compound, functional, interfacial energy γ [J m⁻²]
HfRu on a silicon(110) substrate, r2SCAN, 0.82